{"compound": "trigonal NiNpMoO6 (nickel neptunium molybdenum oxide)", "space_group": "P-31c", "method": "r²SCAN+U", "quadrupole coupling size (Mo) [MHz]": 7.90, "highest NQR line (Mo) [MHz]": 2.37, "field gradient Vzz (O) [×10²¹ V/m²]": -4.47, "field gradient's asymmetry (O)": 0.62, "quadrupole coupling size (O) [MHz]": 2.77, "highest NQR line (O) [MHz]": 0.780}
{"compound": "rhombohedral MgNiF6 (magnesium nickel fluoride)", "space_group": "R-3", "method": "r²SCAN+U", "quadrupole coupling size (Ni) [MHz]": 1.02, "highest NQR line (Ni) [MHz]": 0.510, "field gradient Vzz (F) [×10²¹ V/m²]": 22.9, "field gradient's asymmetry (F)": 0.14}
{"compound": "orthorhombic BaCaHgBi2 intermetallic", "space_group": "Cmc21", "method": "r²SCAN+rVV10", "quadrupole coupling size (Ca) [MHz]": 0.971, "highest NQR line (Ca) [MHz]": 0.206}
{"compound": "monoclinic C6H4BrClO", "space_group": "P21/c", "method": "r²SCAN+rVV10", "quadrupole coupling size (Br) [MHz]": 579, "highest NQR line (Br) [MHz]": 290, "field gradient Vzz (Cl) [×10²¹ V/m²]": 36.4, "field gradient's asymmetry (Cl)": 0.12, "quadrupole coupling size (Cl) [MHz]": 71.9, "highest NQR line (Cl) [MHz]": 36.0}
{"compound": "monoclinic LaPdAu3 intermetallic", "space_group": "P21/m", "method": "r²SCAN", "quadrupole coupling size (Pd) [MHz]": 185, "highest NQR line (Pd) [MHz]": 54.5}
{"compound": "VMoB", "space_group": "Pnma", "method": "r²SCAN", "quadrupole coupling size (Mo) [MHz]": 1.28, "highest NQR line (Mo) [MHz]": 0.353, "field gradient Vzz (B) [×10²¹ V/m²]": -0.40, "field gradient's asymmetry (B)": 0.44, "quadrupole coupling size (B) [MHz]": 0.393, "highest NQR line (B) [MHz]": 0.203}
{"compound": "monoclinic Ba6Au3IBr2", "space_group": "C2/m", "method": "r²SCAN+rVV10", "quadrupole coupling size (Br) [MHz]": 2.96, "highest NQR line (Br) [MHz]": 1.59}
{"compound": "rhombohedral Hf2Pd3Au3 intermetallic", "space_group": "R32", "method": "r²SCAN", "quadrupole coupling size (Pd) [MHz]": 121, "highest NQR line (Pd) [MHz]": 36.2}